crystal & space group & functional & result \\
\hline
LaAg6Al6 & Immm & r²SCAN & modulus of rigidity 42.5 GPa; Young's modulus (Y) 111 GPa; Poisson's ratio (μ) 0.31; crystal density 6.77 g cm⁻³; modulus of hydrostatic compression 94.8 GPa; universal anisotropic index 0.27 \\
Co2AuTe4 & Fd-3m & r²SCAN & Co-3d N(E_F) per eV per Co atom 0.31; Au-5d N(E_F) per eV per Au atom 0.12; Te-5s N(E_F) per eV per Te atom 0.005; Te-5p N(E_F) per eV per Te atom 0.33 \\
Rb2BiPaO6 & Fm-3m, no. 225 & r²SCAN & E_hull 0.0 meV atom⁻¹; E_coh 5.05 eV atom⁻¹; crystal density 7.41 g cm⁻³; E_form (SOC) -2.295 eV atom⁻¹ \\
AgTi2S4 & C2/m, no. 12 & r²SCAN & electronic density of states at the Fermi level N(E_F) 0.55 per eV per atom \\
Zr4TiFe5 & P4/mmm, no. 123 & r²SCAN & average Bader volume of Zr 14.7 Å3; average Bader volume of Ti 11.1 Å3; average Bader volume of Fe 18.3 Å3 \\
InGa8 & I4/mmm, no. 139 & r²SCAN & average Bader volume of In 21.1 Å3; average Bader volume of Ga 18.5 Å3 \\
Sr3Pd3Cu & C2/m, no. 12 & r²SCAN & Drude plasma energy ħΩ_p 2.86 eV; RMS Fermi velocity 5.16 ×10⁵ m/s; bulk resistivity × electron mean free path 33.4 ×10⁻¹⁶ Ω m²; minimum unscreened plasma frequency 2.27 eV; maximum plasma energy ħω_p 3.49 eV; ρ_0λ along the best axis 26.1 ×10⁻¹⁶ Ω m² \\
MgZnGa & C2/m, no. 12 & r²SCAN & single-crystal elastic constant C46 7.3 GPa \\